Computed values

In-Ga-Zn oxide (amorphous, 5:1:6 metal atomic ratio), H atom (of a hydroxyl; nearest O at 0.979 and 1.81 Å; its O has Zn at 1.94 Å (which has 4 O), In at 2.13 Å (3 O)) at interstitial H (charge -1; as a hydroxyl; nearest metals Zn at 2.6 Å, In at 2.7 Å, Ga at 2.8 Å, Zn at 2.8 Å and In at 2.8 Å) | HSE06 on r2SCAN geometries (remark: such values missed their lab check, which had only other elements; a learned potential made the glass; it may ionize in a larger cell; metals trap two of the electrons, and in HSE06 such forms are almost never as stable as charge +1) | ²H QCC (C_Q) 0.249 MHz | EFG asymmetry parameter η 0.09
amorphous Ga-Zn oxide (Ga:Zn = 5:1), H atom (neighbours Ga at 1.67 Å (which has 3 O), Ga at 1.73 Å (3 O); nearest O at 2.73 and 2.80 Å) at an O vacancy holding two H (charge +2; as one H on metal and a hydroxyl; the missing O was bonded to 3 Ga; nearest metals Ga at 1.8 Å, Ga at 1.8 Å, Ga at 2.5 Å, Ga at 3.3 Å and Ga at 3.4 Å) | DFT (r2SCAN) (remark: such values missed their lab check, which had only other elements; a learned potential made the glass) | ²H QCC (C_Q) 0.077 MHz | EFG asymmetry parameter η 0.24
amorphous In-Ga oxide (In:Ga = 1:5), H atom (of a hydroxyl; nearest O at 0.978 and 1.75 Å; its O has Ga at 1.91 Å (which has 6 O), Ga at 2.13 Å (4 O), Ga at 2.18 Å (5 O)) at interstitial H (charge -1; as a hydroxyl; nearest metals Ga at 2.2 Å, Ga at 2.3 Å, Ga at 2.3 Å, Ga at 2.6 Å and Ga at 2.7 Å) | HSE06 on r2SCAN geometries (remark: such values missed their lab check, which had only other elements; a learned potential made the glass; metals trap two of the electrons, and in HSE06 such forms are almost never as stable as charge +1; includes a lasting rearrangement of the glass) | ²H QCC (C_Q) 0.246 MHz | EFG asymmetry parameter η 0.07
In-Ga-Zn oxide (amorphous, 3:2:1 metal atomic ratio), H atom (neighbours Zn at 1.64 Å (which has 3 O), In at 1.86 Å (5 O); nearest O at 2.56 and 2.61 Å) at interstitial H (charge -1; as H on metal; nearest metals Zn at 1.6 Å, In at 1.9 Å, In at 2.8 Å, Ga at 3.1 Å and In at 3.4 Å) | DFT (r2SCAN) (remark: such values missed their lab check, which had only other elements; a learned potential made the glass; usually not the lowest form at this charge; includes a lasting rearrangement of the glass) | ²H QCC (C_Q) 0.086 MHz | EFG asymmetry parameter η 0.12
amorphous In-Ga-Zn oxide (In:Ga:Zn = 10:1:1), H atom (of a hydroxyl; nearest O at 0.992 and 1.73 Å; its O has In at 2.19 Å (which has 6 O), In at 2.20 Å (4 O)) at interstitial H (charge -1; as a hydroxyl; nearest metals In at 2.7 Å, In at 2.8 Å, In at 2.8 Å, In at 3.0 Å and In at 3.0 Å) | LAK on r2SCAN geometries (remark: such values missed their lab check, which had only other elements; a learned potential made the glass; metals trap two of the electrons, and in HSE06 such forms are almost never as stable as charge +1; includes a lasting rearrangement of the glass) | ²H QCC (C_Q) 0.212 MHz | EFG asymmetry parameter η 0.06
a-In2O3, H atom (of a hydroxyl; nearest O at 1.027 and 1.44 Å; its O has In at 2.11 Å (which has 5 O), In at 2.25 Å (4 O), In at 2.46 Å (5 O)) at interstitial H (charge -1; as a hydroxyl; nearest metals In at 2.5 Å, In at 2.7 Å, In at 2.8 Å, In at 2.9 Å and In at 2.9 Å) | DFT (r2SCAN) (remark: such values missed their lab check, which had only other elements; a learned potential made the glass; it may ionize in a larger cell; metals trap two of the electrons, and in HSE06 such forms are almost never as stable as charge +1; includes a lasting rearrangement of the glass) | ²H QCC (C_Q) 0.140 MHz | EFG asymmetry parameter η 0.07
a-Ga-Zn-O (cation ratio Ga:Zn = 1:5), H atom (neighbours Zn at 1.66 Å (which has 3 O), Zn at 1.67 Å (3 O); nearest O at 2.71 and 2.74 Å) at an O vacancy holding one H (charge +1; as H on metal; the missing O was bonded to 4 Zn; nearest metals Zn at 1.9 Å, Zn at 2.0 Å, Zn at 2.0 Å, Zn at 2.4 Å and Zn at 3.1 Å) | LAK on r2SCAN geometries (remark: such values missed their lab check, which had only other elements; a learned potential made the glass) | ²H QCC (C_Q) 0.059 MHz | EFG asymmetry parameter η 0.54
a-In-Zn-O (cation ratio In:Zn = 5:1), H atom (neighbours In at 1.81 Å (which has 4 O), In at 2.09 Å (5 O); nearest O at 2.42 and 2.65 Å) at an O vacancy holding two H (charge +2; as one H on metal and a hydroxyl; the missing O was bonded to 3 In; nearest metals In at 1.9 Å, In at 2.2 Å, In at 2.7 Å, In at 3.1 Å and In at 3.3 Å) | DFT (r2SCAN) (remark: such values missed their lab check, which had only other elements; a learned potential made the glass) | ²H QCC (C_Q) 0.049 MHz | EFG asymmetry parameter η 0.26
amorphous In-Zn oxide (In:Zn = 1:2), H atom (neighbours In at 1.92 Å (which has 5 O), In at 2.04 Å (5 O); nearest O at 2.55 and 2.70 Å) at interstitial H (charge -1; as H on metal; nearest metals In at 1.9 Å, In at 2.0 Å, Zn at 2.8 Å, In at 2.9 Å and Zn at 3.1 Å) | LAK on r2SCAN geometries (remark: such values missed their lab check, which had only other elements; a learned potential made the glass; usually not the lowest form at this charge; the sign means little, as η is near 1) | ²H QCC (C_Q) -0.030 MHz | EFG asymmetry parameter η 0.96
amorphous In-Zn oxide (In:Zn = 2:1), H atom (of a hydroxyl; nearest O at 0.986 and 1.75 Å; its O has In at 2.19 Å (which has 6 O), In at 2.23 Å (5 O), In at 2.23 Å (5 O)) at interstitial H (charge +1; as a hydroxyl; nearest metals Zn at 2.3 Å, In at 2.6 Å, In at 2.7 Å, In at 2.7 Å and In at 2.8 Å) | HSE06 on r2SCAN geometries (remark: such values missed their lab check, which had only other elements; a learned potential made the glass; the structure isn't a minimum in HSE06) | ²H QCC (C_Q) 0.226 MHz | EFG asymmetry parameter η 0.05
amorphous In-Ga-Zn oxide (In:Ga:Zn = 2:3:1), H atom (of a hydroxyl; nearest O at 0.990 and 1.73 Å; its O has Ga at 1.89 Å (which has 4 O), In at 2.14 Å (4 O)) at an O vacancy holding two H (charge +2; as one H on metal and a hydroxyl; the missing O was bonded to 1 In and 2 Ga; nearest metals Ga at 1.8 Å, In at 2.2 Å, Ga at 2.5 Å, Ga at 3.4 Å and Ga at 3.8 Å) | LAK on r2SCAN geometries (remark: such values missed their lab check, which had only other elements; a learned potential made the glass) | ²H QCC (C_Q) 0.214 MHz | EFG asymmetry parameter η 0.08
amorphous In-Ga oxide (In:Ga = 2:1), H atom (neighbours In at 1.75 Å (which has 6 O); nearest O at 2.49 and 2.55 Å) at interstitial H (charge -1; as H on metal; nearest metals In at 1.7 Å, Ga at 2.6 Å, In at 2.8 Å, In at 3.0 Å and In at 3.4 Å) | LAK on r2SCAN geometries (remark: such values missed their lab check, which had only other elements; a learned potential made the glass; usually not the lowest form at this charge; includes a lasting rearrangement of the glass) | ²H QCC (C_Q) 0.062 MHz | EFG asymmetry parameter η 0.07